trigonal BaSr₂TiSn₂O₉ in P-3m1, trigonal
functional: rigid-ion Morse (force field)
remark: doubtful: the cell and its end members may not have kept one structure
mixing enthalpy with respect to P-3m1 BaSr₂Ti₃O₉ and P-3m1 BaSr₂Sn₃O₉: -1.902 meV per atom